First-principles data

Q: What does DFT (r2SCAN) give for LaBiCu2O2Te2 (space group P4mm)?
A: The E_f is -1.33 eV per atom.

Task: estimate the r²SCAN+U result for Tc2NiRbO8 (space group No. 12).
Answer: E_f -1.67 eV per atom